| compound | case | functional | remark | energy change on moving the solute from a substitutional site in bulk W to the segregation site [eV] |
|---|---|---|---|---|
| Cl-doped Σ5 (310)[001] symmetric tilt grain boundary of bcc W | W substitutional site, 0.9 Å off the boundary plane, 1 solute/0.79 nm² | DFT-r2SCAN | this method missed its lab check | -2.34 |